{"compound": "Y2MgPt4Ga3", "space_group": "P-4m2", "method": "r2SCAN", "bulk modulus K [GPa]": 132}
{"compound": "AgCuSn2Se4", "space_group": "Fmm2", "method": "r²SCAN+rVV10", "L*": 65, "a* coordinate in CIELAB color space": 0.00, "CIELAB yellow-blue coordinate b*": 7, "CIELAB chroma C*": 7}
{"compound": "MgAg6Al2", "space_group": "C2/c", "method": "r2SCAN", "atomic volume [Å³ per atom]": 16.9}
{"compound": "NaCu2TeCl8", "space_group": "P-1", "method": "r²SCAN+U+rVV10", "mean atoms-in-molecules (AIM) charge on Na [e]": 0.89, "mean atoms-in-molecules (AIM) charge on Cu [e]": 0.83, "mean atoms-in-molecules (AIM) charge on Te [e]": 1.83, "mean atoms-in-molecules (AIM) charge on Cl [e]": -0.55}